DFT results

We ran LAK on r2SCAN geometries on an O atom (bonded to 4 In; 3.26 Å from the defect) at interstitial H (charge +1; as a hydroxyl; nearest metals In at 2.6 Å, Ga at 2.7 Å, In at 2.7 Å, In at 2.9 Å and In at 3.0 Å) in amorphous In-Ga-Zn-O (In:Ga:Zn = 3:1:1) (remark: such values missed their lab check; a learned potential made the glass) and found that its ¹⁷O NMR quadrupolar coupling parameter C_Q is 2.18 MHz.
We ran DFT (r2SCAN) on an O atom (bonded to 3 In and 1 Zn at 1.93 to 2.31 Å) in amorphous ternary oxide containing indium and zinc in a mole ratio of 1 to 1 (defect-free, melt-quenched sample 5) (remark: such values missed their lab check; a learned potential made the glass) and found that its ¹⁷O NMR quadrupolar coupling parameter C_Q is 2.22 MHz and its asymmetry parameter η of the electric field gradient tensor is 0.51.
We ran DFT (r2SCAN) on an O atom (bonded to 3 Ga at 1.86 to 1.90 Å) in amorphous ternary oxide containing gallium and zinc in a mole ratio of 1 to 1 (defect-free, melt-quenched sample 6) (remark: such values missed their lab check; a learned potential made the glass) and found that its ¹⁷O NMR quadrupolar coupling parameter C_Q is 5.74 MHz and its asymmetry parameter η of the electric field gradient tensor is 0.53.
When an O atom (neighbours Ga at 1.92 Å (which has 3 O), In at 2.19 Å (6 O), In at 2.21 Å (5 O), In at 2.42 Å (6 O); 2.7 Å from the defect) at an O vacancy (charge 0; the missing O was bonded to 2 In and 2 Ga; nearest metals Ga at 1.6 Å, Ga at 1.7 Å, In at 2.6 Å, In at 2.8 Å and Ga at 3.4 Å) in amorphous In-Ga oxide (In:Ga = 2:1) is calculated with DFT (r2SCAN) (remark: such values missed their lab check; a learned potential made the glass; includes a lasting rearrangement of the glass), the ¹⁷O NMR quadrupolar coupling parameter C_Q is -3.23 MHz and the asymmetry parameter η of the electric field gradient tensor is 0.58.
We ran LAK on r2SCAN geometries on an O atom (bonded to 1 Ga and 3 Zn; to 1 Ga and 2 Zn without the defect; 2.77 Å from the defect) at an O vacancy with one H 4.1 Å away (charge -1; as H on metal; the missing O was bonded to 2 Ga and 1 Zn; the metals nearest to the vacant site are Zn at 1.3 Å, Ga at 1.4 Å, Ga at 2.5 Å, Ga at 3.3 Å and Ga at 3.7 Å) in amorphous ternary oxide containing gallium and zinc in a mole ratio of 2 to 1 (remark: such values missed their lab check; a learned potential made the glass; metals trap two of the electrons; includes a lasting rearrangement of the glass) and found that its ¹⁷O NMR quadrupolar coupling parameter C_Q is 3.82 MHz.
When an O atom (bonded to 1 In and 2 Ga; 2.30 Å from the defect) at an O vacancy holding one H (charge -1; as H on metal; the missing O was bonded to 2 In and 2 Ga; nearest metals Ga at 1.9 Å, In at 2.1 Å, In at 2.2 Å, Ga at 2.3 Å and Ga at 3.6 Å) in amorphous In-Ga oxide (In:Ga = 1:1) is calculated with LAK on r2SCAN geometries (remark: such values missed their lab check; a learned potential made the glass; metals trap two of the electrons, and in HSE06 such forms are almost never as stable as charge +1), the ¹⁷O NMR quadrupolar coupling parameter C_Q is 4.80 MHz.
When an O atom (bonded to 4 Zn; 2.90 Å from the defect) at an O vacancy holding one H (charge -1; as H on metal; the missing O was bonded to 1 Ga and 3 Zn; nearest metals Ga at 1.7 Å, Zn at 1.8 Å, Zn at 2.3 Å, Zn at 2.6 Å and Zn at 3.1 Å) in amorphous ternary oxide containing gallium and zinc in a mole ratio of 1 to 5 is calculated with LAK on r2SCAN geometries (remark: such values missed their lab check; a learned potential made the glass; it may ionize in a larger cell; metals trap two of the electrons, and in HSE06 such forms are almost never as stable as charge +1), the ¹⁷O NMR quadrupolar coupling parameter C_Q is -1.71 MHz.
We ran LAK on r2SCAN geometries on an O atom (bonded to 2 In and 1 Zn; 3.11 Å from the defect) at an O vacancy holding one H (charge +1; as H on metal; the missing O was bonded to 1 In and 2 Zn; nearest metals Zn at 1.8 Å, In at 2.0 Å, Zn at 2.6 Å, Zn at 3.4 Å and Zn at 3.4 Å) in amorphous In-Ga-Zn-O (In:Ga:Zn = 2:1:3) (remark: such values missed their lab check; a learned potential made the glass) and found that its ¹⁷O NMR quadrupolar coupling parameter C_Q is 5.33 MHz.
We ran DFT (r2SCAN) on an O atom (bonded to 2 In and 1 Zn; 3.42 Å from the defect) at interstitial H (charge -1; as a hydroxyl; nearest metals Zn at 2.2 Å, In at 2.3 Å, In at 2.4 Å, In at 2.6 Å and Zn at 2.7 Å) in amorphous ternary oxide containing indium and zinc in a mole ratio of 2 to 1 (remark: such values missed their lab check; a learned potential made the glass; it may ionize in a larger cell; metals trap two of the electrons, and in HSE06 such forms are almost never as stable as charge +1; includes a lasting rearrangement of the glass) and found that its ¹⁷O NMR quadrupolar coupling parameter C_Q is 4.34 MHz and its asymmetry parameter η of the electric field gradient tensor is 0.47.
We ran DFT (r2SCAN) on an O atom (bonded to 2 In and 1 Ga; 3.57 Å from the defect) at interstitial H (charge +1; as a hydroxyl; nearest metals In at 2.8 Å, Zn at 2.8 Å, In at 2.9 Å, Ga at 3.4 Å and In at 3.7 Å) in amorphous In-Ga-Zn-O (In:Ga:Zn = 10:1:1) (remark: such values missed their lab check; a learned potential made the glass; includes a lasting rearrangement of the glass) and found that its ¹⁷O NMR quadrupolar coupling parameter C_Q is 5.61 MHz and its asymmetry parameter η of the electric field gradient tensor is 0.40.
When an O atom (bonded to 3 Ga; 3.92 Å from the defect) at an O vacancy holding one H (charge -1; as H on metal; the missing O was bonded to 1 In and 2 Ga; nearest metals Ga at 1.9 Å, Ga at 1.9 Å, Zn at 3.0 Å, Ga at 3.1 Å and Ga at 3.2 Å) in amorphous In-Ga-Zn-O (In:Ga:Zn = 1:2:1) is calculated with LAK on r2SCAN geometries (remark: such values missed their lab check; a learned potential made the glass; it may ionize in a larger cell; metals trap two of the electrons, and in HSE06 such forms are almost never as stable as charge +1; includes a lasting rearrangement of the glass), the ¹⁷O NMR quadrupolar coupling parameter C_Q is 4.47 MHz.
When an O atom (bonded to 2 In and 1 Ga; 3.11 Å from the defect) (the higher in coupling of 2 such) at an O vacancy (charge +2; the missing O was bonded to 3 In; nearest metals In at 2.3 Å, In at 2.5 Å, In at 2.8 Å, In at 3.0 Å and In at 3.1 Å) in amorphous In-Ga-Zn-O (In:Ga:Zn = 4:1:1) is calculated with HSE06 on r2SCAN geometries (remark: such values missed their lab check; a learned potential made the glass), the ¹⁷O NMR quadrupolar coupling parameter C_Q is 6.01 MHz.
When an O atom (bonded to 2 In and 2 Zn at 1.95 to 2.18 Å) in amorphous ternary oxide containing indium and zinc in a mole ratio of 1 to 3 (defect-free, melt-quenched sample 7) is calculated with DFT (r2SCAN) (remark: such values missed their lab check; a learned potential made the glass), the ¹⁷O NMR quadrupolar coupling parameter C_Q is 3.70 MHz and the asymmetry parameter η of the electric field gradient tensor is 0.20.
We ran DFT (r2SCAN) on an O atom (bonded to 4 In; 2.81 Å from the defect) at interstitial H (charge -1; as H on metal; nearest metals In at 1.8 Å, In at 2.3 Å, In at 2.5 Å, In at 3.1 Å and In at 3.1 Å) in amorphous ternary oxide containing indium and zinc in a mole ratio of 5 to 1 (remark: such values missed their lab check; a learned potential made the glass; usually not the lowest form at this charge; includes a lasting rearrangement of the glass; the sign means little, as η is near 1) and found that its ¹⁷O NMR quadrupolar coupling parameter C_Q is 2.40 MHz and its asymmetry parameter η of the electric field gradient tensor is 0.97.
We ran HSE06 on r2SCAN geometries on an O atom (bonded to 3 Ga; 3.50 Å from the defect) at an O vacancy (charge +2; the missing O was bonded to 3 Ga; nearest metals Ga at 2.2 Å, Ga at 2.5 Å, Ga at 2.6 Å, Ga at 3.1 Å and Zn at 3.1 Å) in amorphous ternary oxide containing gallium and zinc in a mole ratio of 5 to 1 (remark: such values missed their lab check; a learned potential made the glass) and found that its ¹⁷O NMR quadrupolar coupling parameter C_Q is 5.04 MHz.
We ran DFT (r2SCAN) on an O atom (bonded to 1 In and 2 Ga at 1.79 to 2.02 Å) in amorphous ternary oxide containing indium and gallium in a mole ratio of 1 to 5 (defect-free, melt-quenched sample 3) (remark: such values missed their lab check; a learned potential made the glass) and found that its ¹⁷O NMR quadrupolar coupling parameter C_Q is 5.82 MHz and its asymmetry parameter η of the electric field gradient tensor is 0.16.
When an O atom (bonded to 1 In, 1 Ga and 2 Zn; 3.62 Å from the defect) at an O vacancy holding two H (charge +2; as one H on metal and a hydroxyl; the missing O was bonded to 1 Ga and 3 Zn; nearest metals Zn at 1.8 Å, Zn at 1.9 Å, Ga at 2.2 Å, Zn at 2.9 Å and Ga at 3.3 Å) in amorphous In-Ga-Zn-O (In:Ga:Zn = 1:3:2) is calculated with DFT (r2SCAN) (remark: such values missed their lab check; a learned potential made the glass), the ¹⁷O NMR quadrupolar coupling parameter C_Q is -1.61 MHz and the asymmetry parameter η of the electric field gradient tensor is 0.87.
When an O atom (bonded to 2 In and 1 Ga; 3.36 Å from the defect) at an O vacancy (charge +2; the missing O was bonded to 2 Ga; nearest metals Ga at 2.2 Å, Ga at 2.7 Å, Ga at 2.9 Å, In at 3.4 Å and In at 3.5 Å) in amorphous ternary oxide containing indium and gallium in a mole ratio of 1 to 2 is calculated with LAK on r2SCAN geometries (remark: such values missed their lab check; a learned potential made the glass), the ¹⁷O NMR quadrupolar coupling parameter C_Q is 4.94 MHz.
We ran LAK on r2SCAN geometries on an O atom (bonded to 1 In and 3 Zn; 2.97 Å from the defect) at an O vacancy with one H 2.6 Å away (charge -1; as H on metal; the missing O was bonded to 2 In and 2 Zn; the metals nearest to the vacant site are In at 1.6 Å, In at 1.9 Å, Zn at 2.6 Å, Zn at 2.7 Å and Zn at 2.9 Å) in amorphous In-Ga-Zn-O (In:Ga:Zn = 5:1:6) (remark: such values missed their lab check; a learned potential made the glass; it may ionize in a larger cell; metals trap two of the electrons, and in HSE06 such forms are almost never as stable as charge +1) and found that its ¹⁷O NMR quadrupolar coupling parameter C_Q is -1.49 MHz.
We ran DFT (r2SCAN) on an O atom (bonded to 1 In, 1 Ga and 1 Zn at 1.84 to 2.12 Å) (the lower in coupling of 2 such) in amorphous In-Ga-Zn-O (In:Ga:Zn = 1:3:6) (defect-free, melt-quenched sample 5) (remark: such values missed their lab check; a learned potential made the glass) and found that its ¹⁷O NMR quadrupolar coupling parameter C_Q is 4.95 MHz and its asymmetry parameter η of the electric field gradient tensor is 0.41.
When an O atom (bonded to 3 In and 1 Zn at 1.96 to 2.22 Å) in amorphous In-Ga-Zn-O (In:Ga:Zn = 3:2:1) (defect-free, melt-quenched sample 5) is calculated with HSE06 on r2SCAN geometries (remark: such values missed their lab check; a learned potential made the glass), the ¹⁷O NMR quadrupolar coupling parameter C_Q is 1.93 MHz.
When an O atom (bonded to 1 In, 1 Ga and 1 Zn; 3.99 Å from the defect) at an O vacancy with one H 2.1 Å away (charge -1; as H on metal; the missing O was bonded to 2 In, 1 Ga and 1 Zn; the metals nearest to the vacant site are In at 1.3 Å, In at 2.1 Å, Ga at 2.3 Å, Zn at 2.7 Å and Ga at 3.4 Å) in non-crystalline InGaZnO4 formed by cooling at 3 kelvin per picosecond is calculated with LAK on r2SCAN geometries (remark: such values missed their lab check; a learned potential made the glass; metals trap two of the electrons, and in HSE06 such forms are almost never as stable as charge +1), the ¹⁷O NMR quadrupolar coupling parameter C_Q is 3.47 MHz.
When an O atom (bonded to 2 In and 1 Ga at 1.83 to 2.17 Å) in amorphous In-Ga-Zn-O (In:Ga:Zn = 2:3:1) (defect-free, melt-quenched sample 5) is calculated with DFT (r2SCAN) (remark: such values missed their lab check; a learned potential made the glass), the ¹⁷O NMR quadrupolar coupling parameter C_Q is 5.33 MHz and the asymmetry parameter η of the electric field gradient tensor is 0.08.
We ran HSE06 on r2SCAN geometries on an O atom (bonded to 1 Ga and 3 Zn at 1.87 to 2.14 Å) in amorphous Ga-Zn oxide (Ga:Zn = 1:2) (defect-free, quenched sample 5) (remark: such values missed their lab check; a learned potential made the glass) and found that its ¹⁷O NMR quadrupolar coupling parameter C_Q is 2.45 MHz.